Simulation summary

Crystal; Symmetry; Case; Functional; Remark; Result
tantalum(IV) carbide (TaC); Fm-3m; free-standing (110) slab, 0.63 nm thick,, 4 atomic layers, 300 K, current along [001]; RPBE on rescaled r²SCAN geometries; not checked against measurements; "ballistic conductance normalised to width 5.32 G₀/nm; area-normalized ballistic conductance 0.648 ×10¹⁵ S/m²; ballistic conductance per area normalized to the bulk value 0.697; conductivity relative to bulk at the same constant relaxation time 0.346"
TiN; Fm-3m; free-standing 5.08 nm thick (100) film, 24 atomic layers, 300 K, current along [001]; PBEsol on rescaled r²SCAN geometries; not checked against measurements; "ballistic conductance normalised to width 72.7 G₀/nm; area-normalized ballistic conductance 1.12 ×10¹⁵ S/m²; ballistic conductance per area normalized to the bulk value 0.985; conductivity relative to bulk at the same constant relaxation time 0.930"
trimolybdenum silicide (Mo3Si); Pm-3n; free-standing (100) slab, 1.41 nm thick,, 11 atomic layers, both faces Mo/Si-terminated, 300 K, current along the more conductive in-plane <100> axis; r2SCAN; not checked against measurements; "ballistic conductance normalised to width 13.1 G₀/nm; area-normalized ballistic conductance 0.722 ×10¹⁵ S/m²; ballistic conductance per area normalized to the bulk value 0.874; conductivity relative to bulk at the same constant relaxation time 0.545"
titanium trialuminide (Al3Ti); I4/mmm; free-standing (112) slab, 0.91 nm thick,, D022 structure, 4 atomic layers, 300 K, current along [11-1]; r2SCAN; "not checked against measurements; magnetic here, unlike the bulk, perhaps spuriously; functionals differ widely on its moments"; "ballistic-limit G/W (chemical potential shift Δμ = -0.2 eV) 5.51 G₀/nm; ballistic-limit G/W (chemical potential shift Δμ = -0.1 eV) 4.39 G₀/nm; ballistic-limit G/W (chemical potential shift Δμ = +0.1 eV) 4.27 G₀/nm; ballistic-limit G/W (chemical potential shift Δμ = +0.2 eV) 4.71 G₀/nm"
titanium disilicide (TiSi2); Fddd; free-standing (111) slab, 1.24 nm thick,, with a the shortest axis and c the longest, 20 atomic layers, both faces Si-terminated and cut 0.28 Å above the next Si layer, with 4.4 H atoms/nm² adsorbed in an ordered layer on the top face, 300 K, current along [10-1]; PBEsol on rescaled r²SCAN geometries; not checked against measurements; "ballistic conductance normalised to width 5.52 G₀/nm; area-normalized ballistic conductance 0.346 ×10¹⁵ S/m²; ballistic conductance per area normalized to the bulk value 0.592; conductivity relative to bulk at the same constant relaxation time 0.311"
Al3Cu2; P-3m1; free-standing (11-20) slab, 1.23 nm thick,, 6 atomic layers, 300 K, current along [0001]; PBEsol on rescaled r²SCAN geometries; not checked against measurements; "ballistic conductance normalised to width 8.35 G₀/nm; area-normalized ballistic conductance 0.527 ×10¹⁵ S/m²; ballistic conductance per area normalized to the bulk value 0.920; conductivity relative to bulk at the same constant relaxation time 0.797"
CuAl2; I4/mcm; free-standing 3.11 nm thick (110) film, 29 atomic layers, both faces Al-terminated and cut 1.35 Å above the next Al layer, with 4.9 N atoms/nm² adsorbed in an ordered layer on the top face, 300 K, current along [1-1-1]; RPBE on rescaled r²SCAN geometries; not checked against measurements; "ballistic-limit G/W (chemical potential shift Δμ = -0.2 eV) 24.8 G₀/nm; ballistic-limit G/W (chemical potential shift Δμ = -0.1 eV) 23.9 G₀/nm; ballistic-limit G/W (chemical potential shift Δμ = +0.1 eV) 24.6 G₀/nm; ballistic-limit G/W (chemical potential shift Δμ = +0.2 eV) 24.4 G₀/nm"
Os2Al3; I4/mmm; free-standing 0.71 nm thick (001) film, 5 atomic layers, both faces Al-terminated and cut 1.26 Å above the next Os layer, 300 K, current along [110]; RPBE on rescaled r²SCAN geometries; not checked against measurements; "ballistic-limit G/W (chemical potential shift Δμ = -0.2 eV) 6.54 G₀/nm; ballistic-limit G/W (chemical potential shift Δμ = -0.1 eV) 5.03 G₀/nm; ballistic-limit G/W (chemical potential shift Δμ = +0.1 eV) 3.97 G₀/nm; ballistic-limit G/W (chemical potential shift Δμ = +0.2 eV) 3.72 G₀/nm"